First-principles data

According to DFT-r2SCAN, Ta2Ge [I4/mcm, #140] has a density of states within about 0.2 eV of the Fermi level of 0.559 states/eV per atom, a Drude plasma energy (mean over directions) of 3.724 eV, a Drude plasma energy (in the basal plane) of 3.336 eV, a Drude plasma energy (along c) of 4.398 eV, a resistivity times mean free path, ρλ (mean over directions) of 15.02 10⁻¹⁶ Ω m² and a resistivity times mean free path, ρλ (in the basal plane) of 18.87 10⁻¹⁶ Ω m².